Simulation summary

Compound & Space group & Case & Method & Remark & Result \\
\hline
Y3Al5O12 & - & N migration by the vacancy mechanism, garnet, on O's site, paired with a vacancy of O, charge -1 & r²SCAN & At the highest saddle the closed shell isn't the lowest electronic state; this method missed its lab check & activation energy for migration along [1 1̄ 1̄] 3.42 eV \\
zircon-type ZrSiO₄ & - & migration of the N_O–Va_O pair, charge state -1 & CCSD(T) embedded in RPA+ & At the highest saddle the closed shell isn't the lowest electronic state; A doubles amplitude reaches 0.20, so one determinant may be a poor start; this method missed its lab check & barrier to long-range migration in 3D 4.08 eV \\
CsF & - & F migration by the vacancy mechanism, rock-salt, charge +1 & RPA+ on r2SCAN's orbitals & - & energy barrier of the shortest elementary jump (4.25 Å) 0.53 eV \\
Si & - & Co migration by the interstitial mechanism, diamond-cubic, charge +1, unpaired electrons: 2 & CCSD(T) embedded in RPA+ & The program warned of embedding_open_shell_cut & barrier to long-range migration in 3D 0.62 eV \\
ordered zinc-blende In₀.₅Ga₀.₅As & - & sulfur hopping between interstitial positions, charge state 0 & CCSD(T) embedded in RPA+ & The program warned of gap_may_close & diffusion barrier in the (0 0 1) plane 0.88 eV \\
Sc₂CuIn₈ & #123 & indium hopping between interstitial positions, path: the easiest & r2SCAN on a learned potential's paths & - & migration energy ΔEm 0.49 eV \\
diamond-cubic carbon & - & platinum hopping between interstitial positions, charge state 0 & RPA+ on HSE06's orbitals & HSE06's own value at that k-point differs by 0.41 eV from that with the cell's usual sampling, so the defect's levels disperse or its state differs & barrier to long-range migration in 3D 4.68 eV \\
corundum aluminum(III) oxide & - & ruthenium hopping between interstitial positions, charge state +1, unpaired electrons: 1 & RPA+ on r2SCAN's orbitals & this method missed its lab check & diffusion barrier in the (0 0 1) plane 2.98 eV \\
orthorhombic yttrium(III) fluoride & - & iron hopping between interstitial positions, charge state +3, unpaired electrons: 5 & HSE06 & this method missed its lab check & activation energy for migration along [0 1 0] 1.78 eV \\
rhombohedral lithium metatantalate & - & cobalt hopping between interstitial positions, charge state +3 & r²SCAN & At the highest saddle the closed shell isn't the lowest electronic state; If the spin changes on the way, to 2 unpaired electrons, the barrier in r2SCAN could be as low as 1.93 eV; If the spin changes on the way, to 2 unpaired electrons, the barrier in HSE06 could be as low as 1.76 eV; If the spin changes on the way, to 4 unpaired electrons, the barrier in r2SCAN in the smaller cell could be as low as 2.35 eV & E_mig for 3D diffusion 3.04 eV \\
bulk 2H-moly disulfide & - & ruthenium hopping between interstitial positions, charge state 0 & r²SCAN & At the highest saddle the closed shell isn't the lowest electronic state; If the spin changes on the way, to 2 unpaired electrons, the barrier in r2SCAN could be as low as 0.87 eV; If the spin changes on the way, to 2 unpaired electrons, the barrier in HSE06 could be as low as 0.78 eV & migration energy in the (0 0 1) plane 1.23 eV \\
rhombohedral yttrium oxide fluoride & - & hydrogen hopping between interstitial positions, charge state +1 & r²SCAN & - & migration energy in the (0 0 1) plane 0.37 eV; Em (3D, upper bound) 1.64 eV \\
rock-salt rubidium chloride & - & chlorine vacancy (Va_Cl) diffusion, charge state +1 & HSE06 & - & energy barrier of the shortest elementary jump (4.68 Å) 0.62 eV \\
bulk 2H-tungsten(IV) selenide & - & oxygen hopping between interstitial positions, charge state 0 & r²SCAN & - & migration energy in the (0 0 1) plane 1.85 eV; Em (3D, upper bound) 2.55 eV \\
bixbyite diindium trioxide & - & migration of the F_O–Va_O pair, charge state +3 & r²SCAN & The guest and the vacancy have formal charges of one sign, so they may repel, and be kept together only by the definition; this method missed its lab check & barrier to long-range migration in 3D 1.07 eV \\
monoclinic hafnium(IV) oxide & - & tungsten hopping between interstitial positions, charge state +2 & RPA+ on r2SCAN's orbitals & The program warned of excitonic_instability at the lowest form or on the highest hop, so an electronic state may not be the lowest; At the highest saddle the closed shell isn't the lowest electronic state; If the spin changes on the way, to 2 unpaired electrons, the barrier in r2SCAN could be as low as 2.65 eV; If the spin changes on the way, to 2 unpaired electrons, the barrier in HSE06 could be as low as 2.78 eV; this method missed its lab check & activation energy for migration along [1 0 1] 3.34 eV \\
chalcopyrite silver aluminum ditelluride & - & silver vacancy (Va_Ag) diffusion, ion charge: 1, path: the easiest & HSE06 on a learned potential's paths & - & migration energy ΔEm 0.52 eV \\
wurtzite gallium mononitride & - & potassium hopping between interstitial positions, charge state +1 & HSE06 & - & migration energy in the (0 0 1) plane 0.52 eV \\
DyMoO₄Cl & #12 & chlorine vacancy (Va_Cl) diffusion, ion charge: -1, path: the easiest & r2SCAN on a learned potential's paths & - & migration energy ΔEm 1.15 eV \\
GaP & F-43m & Sn migration by the interstitial mechanism, zinc-blende, charge +2 & r²SCAN & - & E_mig for 3D diffusion 1.29 eV \\
bixbyite scandium sesquioxide & - & chlorine hopping between interstitial positions, charge state -1 & RPA+ on HSE06's orbitals & In r2SCAN a form with the displaced host atom further from the guest, or the host further rearranged, lies up to 0.6 eV below the lowest compact form; this method missed its lab check & barrier to long-range migration in 3D 1.85 eV \\
CsCl-type CaPd & Pm-3m & Ca migration by the interstitial mechanism, path: the easiest & r2SCAN on a learned potential's paths & - & migration energy ΔEm 0.26 eV \\
YMgNi₂ & #38 & nickel vacancy (Va_Ni) diffusion, path: the easiest & r2SCAN on a learned potential's paths & - & migration energy ΔEm 0.31 eV \\
bixbyite yttrium sesquioxide & - & aluminum hopping between interstitial positions, charge state +3 & RPA+ on HSE06's orbitals & this method missed its lab check & barrier to long-range migration in 3D 1.87 eV \\